Computed values

Within TASK on r2SCAN geometries, InGaZnO4 (R3m) containing 3.1×10²¹ cm⁻³ of Ti_In defects (25% of In sites) (crystal with Ga and Zn in separate layers, periodic array of neutral dopants, at the undoped r2SCAN lattice, no spin-orbit coupling) (remark: not checked against measurements; dopant states pin the Fermi level, so the carrier count is an estimate) is found to have a mean energy of the lowest majority-spin Ti d level in the conduction band (above the valence band edge) of 3.20 eV, a bottom of the lowest majority-spin Ti d level in the conduction band (above the valence band edge) of 2.87 eV, a top of the lowest majority-spin Ti d level in the conduction band (above the valence band edge) of 3.26 eV, a filling of the lowest majority-spin Ti d level in the conduction band of 96 % and a share on Ti of the lowest majority-spin Ti d level in the conduction band of 88 %.
Ti-substituted β-Ga2O3 (C2/m, Ti on Ga sites, Ti/(Ti+Ga) = 8.33 at.%, 3.2×10²¹ cm⁻³) (periodic array of neutral dopants, site beside 6 O, at the undoped r2SCAN lattice, no spin-orbit coupling) was studied in DFT (r2SCAN) (remark: not checked against measurements; dopant states pin the Fermi level, so the carrier count is an estimate), where its mean energy of the lowest majority-spin Ti d level in the conduction band (above the valence band edge) equals 3.41 eV, its bottom of the lowest majority-spin Ti d level in the conduction band (above the valence band edge) equals 3.28 eV, its top of the lowest majority-spin Ti d level in the conduction band (above the valence band edge) equals 3.48 eV, its filling of the lowest majority-spin Ti d level in the conduction band equals 96 % and its share on Ti of the lowest majority-spin Ti d level in the conduction band equals 88 %.
InGaZnO4 (R3m) with Ti on 11.1% of the Zn sites (1.4×10²¹ cm⁻³) (crystal with Ga and Zn in separate layers, periodic array of neutral dopants, at the undoped r2SCAN lattice, no spin-orbit coupling) was studied in DFT (r2SCAN) (remark: not checked against measurements; dopant states pin the Fermi level, so the carrier count is an estimate), where its mean energy of the lowest majority-spin Ti d level in the conduction band (above the valence band edge) equals 3.31 eV, its bottom of the lowest majority-spin Ti d level in the conduction band (above the valence band edge) equals 3.29 eV, its top of the lowest majority-spin Ti d level in the conduction band (above the valence band edge) equals 3.33 eV, its filling of the lowest majority-spin Ti d level in the conduction band equals 80 % and its share on Ti of the lowest majority-spin Ti d level in the conduction band equals 84 %.